{"formula": "otherwise H-terminated Si(001)-2×1", "case": "gain peak (mostly the Si-H stretch of SiH2 bonded to Cl and Ge) in the infrared difference spectrum (after less before, reacting groups only, field normal to the surface, 20 cm-1 line width) of the step SiH2Cl2(g) → SiH2Cl* + Cl* (at neighbouring atoms of two dimers in one row (bare Ge and bare Ge)), in-plane cell area of 2.4 nm²", "xc": "r2SCAN+rVV10", "remark": "not checked against measurements; the product may have lower forms", "integrated absorption intensity A gained per cell, as for one IR line of equal height [km/mol]": 20}
{"formula": "H-passivated diamond(111) with a single H on each top-layer C", "case": "gain peak (mostly the antisymmetric C-H stretch of CH3 bonded to N; the higher in wavenumber of 2 such) in the infrared difference spectrum (after less before, reacting groups only, field normal to the surface, 20 cm-1 line width) of the step C-H* + Hf(NMe2)4 → C-Hf(NMe2)3* + HNMe2, in-plane cell area of 0.9 nm²", "xc": "r2SCAN+rVV10", "remark": "not checked against measurements; the product may have lower forms", "integrated absorption intensity A gained per cell, as for one IR line of equal height [km/mol]": 10}
{"formula": "α-cristobalite SiO₂(101) surface with 4.9 single silanol groups per nm²", "case": "gain peak (mostly the C-H stretch of CH3 bonded to N) in the infrared difference spectrum (after less before, reacting groups only, field normal to the surface, 20 cm-1 line width) of the step O-HfCl3* + Me2NNH2 → O-HfCl2(NHNMe2)* + HCl (earlier: HfCl4 binds at O-H and loses Cl as HCl), in-plane cell area of 1.6 nm²", "xc": "r2SCAN+rVV10", "remark": "not checked against measurements; the product may have lower forms", "integrated absorption intensity A gained per cell, as for one IR line of equal height [km/mol]": 2.5}
{"formula": "β-Si₃N₄(0001) with surface densities of 6.0 nm⁻² for NH₂ and 6.0 nm⁻² for NH", "case": "gain peak (mostly the antisymmetric N-H stretch of weakly hydrogen-bonded NH2 bonded to Hf and Si) in the infrared difference spectrum (after less before, reacting groups only, field normal to the surface, 20 cm-1 line width) of the step N-H* + HfCl4 → N-HfCl3* + HCl, in-plane cell area of 1.5 nm²", "xc": "r2SCAN+rVV10", "remark": "not checked against measurements; the product may have lower forms", "integrated absorption intensity A gained per cell, as for one IR line of equal height [km/mol]": 13}
{"formula": "pristine TiN(100)", "case": "gain peak (mostly the umbrella of CH3 bonded to Si) in the infrared difference spectrum (after less before, reacting groups only, field normal to the surface, 20 cm-1 line width) of the step SiMe3Cl → SiMe3* + Cl*, in-plane cell area of 1.2 nm²", "xc": "r2SCAN+rVV10", "remark": "not checked against measurements; the product may have lower forms", "integrated absorption intensity A gained per cell, as for one IR line of equal height [km/mol]": 11}
{"formula": "clean Ru(0001) surface", "case": "gain peak (mostly the umbrella of CH3 bonded to two Ru) in the infrared difference spectrum (after less before, reacting groups only, field normal to the surface, 20 cm-1 line width) of the step AlMe3 → AlMe2* + Me*, in-plane cell area of 1.0 nm²", "xc": "r2SCAN+rVV10", "remark": "not checked against measurements; the product may have lower forms", "integrated absorption intensity A gained per cell, as for one IR line of equal height [km/mol]": 2.8}
{"formula": "(0001)-oriented SiC (4H polytype) with one OH bonded to each uppermost silicon atom", "case": "gain peak (mostly the O-H stretch of weakly hydrogen-bonded OH bonded to Si) in the infrared difference spectrum (after less before, reacting groups only, field normal to the surface, 20 cm-1 line width) of the step O-H* + Hf(NMe2)4 → O-Hf(NMe2)3* + HNMe2, in-plane cell area of 1.0 nm²", "xc": "r2SCAN+rVV10", "remark": "not checked against measurements; an idealized termination; the product may have lower forms", "integrated absorption intensity A gained per cell, as for one IR line of equal height [km/mol]": 20}
{"formula": "bare GaAs(110)", "case": "gain peak (mostly the symmetric C-H stretch of CH3 bonded to Si) in the infrared difference spectrum (after less before, reacting groups only, field normal to the surface, 20 cm-1 line width) of the step SiMe3(NMe2) → SiMe3* + NMe2*, 1.4 nm² cell", "xc": "r2SCAN+rVV10", "remark": "not checked against measurements; the product may have lower forms", "integrated absorption intensity A gained per cell, as for one IR line of equal height [km/mol]": 3.3}